Computed values

Calculations on Co on Ni's site at the antiphase boundary on (112) in NiAl (Pm-3m) (with a shift of 1/2[11-1]) with r2SCAN meta-GGA yield a local magnetic moment on Co in the site adjacent to the fault plane of 1.43 μ_B and a magnetic moment of Co far from the fault of 1.12 μ_B.

With r2SCAN meta-GGA, we obtain for the Co_i defect in Ti5Si3 (pentatitanium trisilicide) (P63/mcm, hexagonal) a magnetic moment on the Co atom of 0.0 μ_B, an Ω_rel of 9.7 Å³ and a d_min(Co-Ti) of 2.14 Å.